First-principles data

With optB88-vdW, we obtain for hübnerite (manganese(II) tungstate) a calculated minimum direct band gap of 1.33 eV.